DFT results

## lone Al adatom at a square-microfaceted A step on Zr(0001)
DFT-PBEsol results
closest Zr contact distance at the base of the step: 2.81 angstrom
Hirshfeld local magnetic moment magnitude at the bottom of the step: 0.00 μB